Computed values

TiPtNi3Al5 (P1), neutral Ni vacancy (next to 8 Al and 4 Ni), 30-atom cell, from the pure elements by PBEsol => defect formation enthalpy ΔHf 1.30 eV
TaVCu (Cmmm, No. 65) by PBEsol => N(E) within ~0.4 eV of EF 0.839 states/eV per atom, mixing energy relative to V2Cu and Ta2Cu in the Fmmm structure 18.97 meV/atom
CaLaPdAu, (110)-oriented slab, around 10 angstroms thick, outermost gold swapped out for silver by r2SCAN => E_vac − EF 2.70 eV
Cs2NiCl5 (I4mm, No. 107), (100) face, t_film = 14.4 Å by r2SCAN+rVV10 => maximum local spin moment 0.853 μ_B
Zr3C2O (C2/m, No. 12) by r2SCAN+rVV10 => N(E) within ~0.4 eV of EF 0.254 states/eV per atom
FeNi2 (P-62m, No. 189), (10-10) face, t_film = 5.9 Å by PBEsol => net magnetic moment μ 1.37 μ_B/atom
Y2Cu2O5 (C2/m, No. 12), (010) face, t_film = 3.9 Å by r2SCAN+rVV10+SOC => ionization potential 4.76 eV
Ag2MnF6 (C2/m, No. 12), O dopant on a F site (site 2 of 2), x_O = 16.7% by optPBE-vdW => total spin moment per cell 2 μ_B, maximum local spin moment 2.367 μ_B